At the SevenNet-0+D3(BJ) (machine-learned potential) level, N substituting for O (site 1 of 4) in CdSn3O4 (space group P21/m) (1 in 16) shows a substitution energy of 3.7 eV.
At the r²SCAN+D3(BJ)+SOC level, the (100) face of AgAl (space group P4/nmm) (thickness t = 7.1 Å) (remark: doubtful: it includes the strain energy of another functional's geometry) shows a surface energy of 1.4 J/m2.
According to rev-vdW-DF2, the (100) face of Mg3ZnAl (space group C2/m) (thickness t = 10.4 Å) has a work function of 3.6 eV.
At the optB86b-vdW level, Ti on the Al site (Ti_Al) in B2 IrAl (space group Pm-3m) (1 of 16 replaced) (remark: doubtful: the average over energy may be far from the value at the Fermi level itself, and can even change the other way) shows a density of states within about 0.4 eV of the Fermi level of 0.478 states/eV per atom.
According to r2SCAN, Hf on the Y site (Hf_Y) in YPtP (space group P-6m2) (1 of 12 replaced) has a lattice constant a of 4.094 Å, a lattice constant c of 3.879 Å, a mean distance from the doped site to its 12 nearest neighbours of 2.981 Å and a change in volume per atom of -1.351 %.
According to HSE06, the (100) face of SrCaMgAsSb (space group Cmc2_1) (thickness t = 4.5 Å) has an ionization potential of 3.7 eV.
According to r²SCAN+D3(BJ)-ATM, the (10-10) face of Mg3RhAg2 (space group P-3m1) (thickness t = 7.8 Å) has a surface energy of 1.5 J/m2.
At the HSE06 level, Sb on the Se site (Sb_Se) (next to 2 Bi, 1 La and 3 Li) in Li2LaBiSe4 (space group P2/m) (1 of 16 replaced) (remark: doubtful) shows a net spin moment of the cell of 0.500 μB and a largest spin moment on one atom of 0.135 μB.
At the BEEF-vdW level, the (110) surface of CrIrAl2 (space group Fm-3m) (6.4 Å film) (remark: doubtful) shows a spin polarisation near the Fermi level of 17.63 %.
At the r2SCAN level, the (101) face of Sc3Cu2Al (space group P4/mmm) (thickness t = 6.1 Å) (remark: doubtful) shows a density of states within about 0.2 eV of the Fermi level of 0.874 states/eV per atom.
At the HSE06 level, InB26P27 (space group F-43m) shows a lattice constant a of 13.74 Å.
At the LDA level, a neutral Cs monovacancy (V_Cs) in CsCl2 (space group P-1) (supercell of 30 atoms) shows a net spin moment of the cell of 0.999 μB and a largest spin moment on one atom of 0.307 μB.
At the mBEEF level, In substituting for Zn (5-fold site) in BaPtZn3 (space group I4mm) (1 in 15) shows a density of states within about 0.4 eV of the Fermi level of 0.485 states/eV per atom.
At the LDA+U level, the (10-10) face of VMoF6 (space group R-3) (thickness t = 4.5 Å) (remark: doubtful: it includes the strain energy of another functional's geometry) shows a surface energy of 0.7 J/m2.
At the MACE-MPA-0 (machine-learned potential) level, TaRuAu (space group I4mm) shows a formation energy of -0.2 eV/atom.
At the MS2 level, shandite-type Rh3In2S2 shows a density of states within about 0.4 eV of the Fermi level of 0.404 states/eV per atom.
At the LDA level, Ti2VNb2Cr2 (space group C2/m) shows a density of states within about 0.4 eV of the Fermi level of 1.371 states/eV per atom.
At the r2SCAN level, the (101) surface of Hf4InSn (space group P4/mcc) (6.5 Å film) shows a density of states within about 0.2 eV of the Fermi level of 0.908 states/eV per atom.
At the r2SCAN level, NbFePd14 (space group P4/mmm) shows a density of states within about 0.4 eV of the Fermi level of 0.914 states/eV per atom, a spin polarisation near the Fermi level of -13.35 % and a largest spin moment on one atom of 3.608 μB.
According to HSE06, the (100) surface of Na3GaI4 (space group I4/mmm) (9.6 Å film) has a surface energy of 0.1 J/m2.
According to PBEsol+SOC, the (11-20) face of Fe5Co (space group P-3m1) (thickness t = 4.0 Å) has a magnetic moment of 2.5 μB/atom.
At the PBEsol level, Hf on the La site (Hf_La) (site 1 of 2) in La3Ag3Zn8 (space group C2/m) (1 of 6 replaced) shows a density of states within about 0.4 eV of the Fermi level of 0.593 states/eV per atom.
According to rVV10, Se substituting for Br in Sn3Br2I4 (space group P-3m1) (12.5% Se) (remark: doubtful: the moment doesn't fit the electron count, so bands are partly filled on this k-mesh) has a net spin moment of the cell of 0.549 μB and a largest spin moment on one atom of 0.141 μB.
At the r²SCAN+rVV10 level, the (001) face of ZrCoGa2 (space group Cmcm) (thickness t = 9.5 Å) shows a work function of 4.4 eV.
At the r²SCAN+D3(BJ)-ATM level, As substituting for O in reidite (ZrSiO4) (space group I41/a) (1 in 16) shows a substitution energy of 9.4 eV.
At the HSE06 level, the (11-20) surface of ScInN2 (space group P3m1) (5.3 Å film) shows an electron affinity of 3.2 eV.
At the SevenNet-0 (machine-learned potential) level, a neutral La monovacancy (V_La) (site 3 of 3) in La5Ir2O12 (space group C2/m) (38-atom supercell, referenced to the pure elements) shows a formation energy of 9.7 eV.
At the PBEsol+DMFT level, a neutral interstitial H atom (H_i) in InMnGaF6 (space group P312) (supercell of 27 atoms) shows a largest lasting moment of a d shell in the paramagnet of 4.917 μB and a largest instantaneous moment of a d shell of 4.926 μB.
At the PBEsol level, MnFe3Ni2 (space group C2/m) (remark: doubtful; without LO-TO splitting) shows a highest zone-center phonon of 310 cm-1.
According to r2SCAN, the (11-20) face of AuIn2SnBi (space group P3m1) (thickness t = 6.8 Å) has a work function of 4.0 eV.
According to HISS, the (100) face of LaIr2GeSi (space group I4mm) (thickness t = 12.4 Å) has a density of states within about 0.2 eV of the Fermi level of 0.240 states/eV per atom.
According to HSE06, Co on the Zn site (Co_Zn) in ilmenite-type ZnTiO3 (space group R-3) (1 of 8 replaced) has a theoretical widest gap near the Fermi level of 3.912 eV, a theoretical gap between filled and empty levels of 3.912 eV, a net spin moment of the cell of 3 μB and a largest spin moment on one atom of 2.713 μB. Experimentally, undoped ZnTiO3 (R-3) has a band gap of 3.1 eV.